Computed values

formula & space group & functional & remark & highest Γ-point phonon frequency [1/cm] \\
\hline
Hf1 O12 Si4 Sn1 & No. 15 & r²SCAN & without LO-TO splitting & 1153 \\
bismuth tungsten oxide Bi$_{14}$WO$_{24}$ & No. 1 & r2SCANh & without LO-TO splitting & 953 \\
Co1 O6 Te1 Zn2 & No. 15 & r2SCAN+U & without LO-TO splitting & 726 \\
chalcopyrite CuAlTe$_2$ & - & r²SCAN & without LO-TO splitting & 320 \\
ilmenite-type ZnGeO3 & R-3 & r2SCANh & without LO-TO splitting & 727 \\
Ba2 O6 Sr1 Te1 & No. 148 & r2SCANh & without LO-TO splitting & 745 \\
K2Mg2Si2O7 & P-31m & r²SCAN & without LO-TO splitting & 932 \\
CuAu-I In$_{0.5}$Al$_{0.5}$As & - & HSEsol & without LO-TO splitting & 359 \\
ordered CuGaTe$_{1.5}$S$_{0.5}$ & No. 5 & HSEsol & without LO-TO splitting & 323 \\
B3 O6 Sc1 & No. 5 & r2SCANh & without LO-TO splitting & 1543 \\
potassium copper arsenide K$_2$CuAs & No. 63 & HSEsol & without LO-TO splitting & 283 \\
sodium thallium sulfide NaTlS$_2$ & No. 166 & r2SCANh & without LO-TO splitting & 270 \\